Computed values

1. perovskite phase of CaTiO3, (111) film at -2% biaxial strain, space group P21/c, pseudocubic axes a ≤ b ≤ c, single domain at 0 K and fixed strain: DFT-PBEsol (remark: the same calculation in r2SCAN+rVV10 missed its lab check; r2SCAN+rVV10 overestimates undoped CaTiO3's permittivity) cross-plane relative permittivity ε_r from the D–E chord between ±1 MV/cm 180, through-thickness polarization induced by a 1 MV/cm field 15.83 μC cm⁻², volumetric energy storage density (ESD) at 1 MV/cm applied across the film thickness 6.63 J/cm³
2. Si-C bond-breaking step in wet etching of low-k SiCOH (modeled by the SiF3-CH3 cluster) by aqueous HF2⁻, 2 further explicit waters, etchant at 1 mol/L, associative path: r2SCAN-D4/SMD//B3LYP-D4 (remark: this method missed its lab check) free energy of the pre-reaction complex with respect to the isolated reactants at 25 °C 24.3 kJ mol⁻¹, ΔG‡(TS1) vs. separated reactants (Si–F formation + H transfer, 25 °C) 29.0 kJ mol⁻¹, Gibbs free energy of the first intermediate (adduct) relative to the separated reactants at 25 °C 8.2 kJ mol⁻¹, relative Gibbs energy of the adduct INT2 (25 °C, separated reactants as zero) 35.5 kJ mol⁻¹, Gibbs energy of the third transition state relative to the separated reactants (Si-C breaks and H transfer, 25 °C) 101.7 kJ/mol, G(product complex) − G(separated reactants) at 25 °C -120.4 kJ mol⁻¹
3. InGaZnO4 quenched into the amorphous state at 270 K ps⁻¹, O atom (bonded to 3 In and 1 Ga; 2.96 Å from the defect) at interstitial H (charge -1; as H on metal; nearest metals Zn at 1.7 Å, In at 1.8 Å, Ga at 3.0 Å, Zn at 3.0 Å and Ga at 3.5 Å): DFT (r2SCAN) (remark: such values missed their lab check; a learned potential made the glass; usually not the lowest form at this charge) nuclear quadrupole coupling constant C_Q of ¹⁷O -2.47 MHz, EFG tensor asymmetry 0.72
4. surface reaction (CH3)3CNH2(ads) → (CH3)3CNH(ads) + H(ads) on the Mo/N-terminated (001) plane of β-Mo2N: rev-vdW-DF2 nitrogen-hydrogen distance in the activated complex (bond being broken) 1.48 Å, imaginary frequency of the transition state (magnitude, rigid slab) 1334 cm^-1, net Bader charge of the adsorbate at the transition state -0.40 e, ZPE correction to the forward barrier -0.23 eV
5. atomic O adsorbed on GaN(0001), with three F for every four top Ga atoms, coverage 0.95 per nm²: RPBE-D3//r2SCAN+rVV10 (remark: not checked against measurements; the slab has an unscreened polarization field; a bond of the surface opens) ΔE_ads (negative means binding) -2.43 eV, energy of adsorption from half an isolated O2 molecule 0.47 eV
6. SiN(C(CH3)(NCH3))(CH3) adsorbed on Co/Si-terminated CoSi(100): rev-vdW-DF2 d(C–C) in the adsorbate 1.51 Å, intra-adsorbate N–Si bond length 1.85 Å
7. a free-standing (001) film of 3 cation layers cut from tetragonal (P42/nmc) Hf0.5Zr0.5O2, indexed on a 3.6 × 3.6 × 5.2 Å cell, Hf and Zr in alternate planes, bare: r2SCAN+rVV10 (remark: not checked against measurements) surface formation energy (mean of both faces) 1.65 J m-2, E − E(bulk monoclinic P21/c) 974.6 meV per cation, total energy of the corresponding bulk phase relative to the bulk m-phase (P21/c) 94.5 meV per cation, magnitude of the vacuum-level step across the film 0.01 eV
8. dehydrated a-SiO2 (1.4 free OH nm⁻², strained and exposed Si), reaction B2H6 → B2H5* + H* (in which further bonds part too, opening one of the surface's Si-O bonds), 1.45 nm² cell, gas at 10 Pa: transition-state theory on optB88-vdW//r2SCAN+rVV10 (remark: r2SCAN+rVV10 missed its lab check on sticking probabilities; one patch of a glass that a learned potential made; other bonds change too; the slab has a lower form) decadic logarithm of the reverse reaction rate constant, k in s⁻¹, at 250 °C -3.1
9. decomposition of adsorbed CCHCHCHCHC to adsorbed CCHCHCHCC and adsorbed H on silicon-terminated TiSi(210) (indexed with b < c < a): rev-vdW-DF2 (remark: not checked against measurements) energy change of the surface reaction, each species adsorbed on its own 0.48 eV
10. gas-phase ion-pair formation e⁻ + Sn(iPr)(NMe2)3 → Sn(iPr)(NMe2)2⁺ + NMe2⁻ + e⁻: ωB97M-V//ωB97X-D3(BJ) (remark: not checked against measurements) thermochemical onset at 0 K 8.04 eV
11. SiHOC(CH3)(CHC(CH3)(O))* → acac* + SiH* on Ru(10-11), acac: acetylacetonate: non-spin-polarized r2SCAN+rVV10//rev-vdW-DF2 (remark: the same calculation in rev-vdW-DF2 missed its lab check; these minima needn't be the lowest) forward E_b with the local minimum just ahead of the TS on the path as initial state 0.079 eV, reverse barrier height measured from the first local minimum past the saddle point 0.261 eV
12. Al2O3(0001) (α phase, clean surface), ordered monolayer of the phosphonic acid C11H25O3P (R-PO(OH)2 → RPO3H* + H*, R = undecyl, H* on a surface anion), 2.56 molecules per nm², 1 per cell: rev-vdW-DF2 (remark: this kind of calculation missed its lab check; such tilts were far too large; protons moved, so the layer isn't quite the equation's product; includes a rearrangement of the surface) chain tilt θ_t away from the perpendicular to the surface 63 deg
13. In-Ga-Zn oxide (amorphous, 1:3:2 metal atomic ratio), O atom (bonded to 1 In, 2 Ga and 1 Zn; to 1 In, 1 Ga and 1 Zn without the defect; 3.86 Å from the defect) at an O vacancy (charge 0; the missing O was bonded to 2 In and 1 Ga; nearest metals Ga at 1.6 Å, In at 1.7 Å, In at 2.2 Å, Zn at 2.7 Å and Ga at 2.7 Å): DFT (r2SCAN) (remark: not checked against measurements; a learned potential made the glass; with the core hole its sign may differ) initial-state O 1s core-level shift (CLS) from the mean O binding energy in the defect-free film 0.40 eV, ΔE_B(O 1s, initial state) with respect to the same site in the defect-free cell 0.58 eV
14. a-InGaO (In:Ga = 3:1), O atom (bonded to 2 In and 1 Ga at 1.85 to 2.25 Å), defect-free, quenched sample 3: LAK on r2SCAN geometries (remark: such values missed their lab check; a learned potential made the glass; the sign means little, as η is near 1) nuclear quadrupole coupling constant C_Q of ¹⁷O -3.08 MHz
15. 4H-CSi, Zn interstitial, 4H polytype, charge +2, no free-carrier scattering, 1e20 defects/cm³: HSE06 (partly with r2SCAN force constants) + T-matrix and Boltzmann transport (remark: the same calculation in r2SCAN missed its lab check on dopants that give free carriers; the defect's scattering is probably a little low) mean phonon relaxation rate due to defect scattering at 2 THz 0.58 ns⁻¹, mean phonon relaxation rate due to defect scattering at 3 THz 4.4 ns⁻¹, mean phonon relaxation rate due to defect scattering at 4 THz 30 ns⁻¹, mean phonon relaxation rate due to defect scattering at 6 THz 310 ns⁻¹, mean phonon relaxation rate due to defect scattering at 8 THz 100 ns⁻¹, mean phonon relaxation rate due to defect scattering at 12 THz 140 ns⁻¹
16. surface-bound NH2 layer on (010)-oriented ScSi with scandium–silicon termination (unit cell with c < a < b), 1.16 nm² cell: rev-vdW-DF2 (remark: not checked against measurements) mean energy of formation per adsorbate from NH3(g) and H2(g) at 0.9 per nm² -1.39 eV, mean energy of formation per adsorbate from NH3(g) and H2(g) at 3.4 per nm² -1.39 eV, mean energy of formation per adsorbate from NH3(g) and H2(g) at 5.2 per nm² -1.23 eV, mean energy of formation per adsorbate from NH3(g) and H2(g) at 6.9 per nm² -1.13 eV
17. the Σ11 (441)/(-2-25)[1-10] asymmetric tilt grain boundary in diamond-cubic Si: DFT-PBEsol (remark: from thin grains and few k-points, so it can be tenths of an eV off) highest occupied level relative to the bulk VBM -0.05 eV, lowest unoccupied level relative to the bulk CBM -0.05 eV
18. Li2Tl [Cmcm], r2SCAN structure, axes a < c < b: r2SCAN + Boltzmann transport with a constant mean free path (remark: this method missed its lab check) apparent charge-carrier density from the modulus of the mean Hall constant at 295 K 3.47 ×10²² cm⁻³, Hall mobility per nm of mean free path at 295 K 1.23 cm²/(V s)
19. cubic InP [F-43m], Al atom occupying an In lattice site: r2SCAN+rVV10 with HSE06 band edges single stable charge state of the dopant 0.00 e
20. α-BeO, S atom occupying an O lattice site, with the pure elements as reservoirs: rev-vdW-DF2 with HSE06 band edges (remark: not checked against measurements) formation energy ΔE_f with the Fermi level at the center of the bandgap 6.57 eV, thermodynamically stable charge state at E_F = E_VBM + E_g/2 0.00 e
21. a-Ga2O3, H atom (nearest O at 0.991 and 1.82 Å; its O has Ga at 1.87 Å (which has 4 O), Ga at 1.96 Å (5 O)) at an O vacancy holding two H (charge +1; as one H on metal and a hydroxyl; the missing O was bonded to 3 Ga; nearest metals Ga at 2.0 Å, Ga at 2.2 Å, Ga at 2.6 Å, Ga at 2.7 Å and Ga at 2.9 Å): HSE06 on r2SCAN geometries (remark: a learned potential made the glass; this form is never the stable one in HSE06) spin-up minus spin-down s-electron count in the atomic PAW sphere 0.005 electrons
22. fragmentation of an isolated AlH3(OH2) molecule into AlH3⁻ and H2O upon electron attachment: PBE0-D3(BJ)//ωB97X-D3(BJ) (remark: not checked against measurements) thermochemical onset at 0 K 0.27 eV
23. the gas-phase dissociative ionization e⁻ + Al(CF3)3 → Al(CF3)2 + CF3⁺ + 2 e⁻: B2GP-PLYP-D3(BJ)//ωB97X-D3(BJ) (remark: not checked against measurements) thermochemical onset at 0 K 12.18 eV
24. isolated neutral Mg–Te diatomic system, lowest electronic state found, positive if the Te end is positive: scalar-relativistic r2SCAN dipole moment function μ(R) at R = 0.2 Å -1.91 D, dipole moment function μ(R) at R = 0.25 Å -2.74 D, dipole moment function μ(R) at R = 0.3 Å 0.93 D, dipole moment function μ(R) at R = 0.35 Å -0.14 D, dipole moment function μ(R) at R = 0.45 Å -1.50 D, dipole moment function μ(R) at R = 0.5 Å -0.54 D